LaPdScTe3 (space group P21/m) by r²SCAN+rVV10 => ρ × λ (worst axis) 713 ×10⁻¹⁶ Ω m²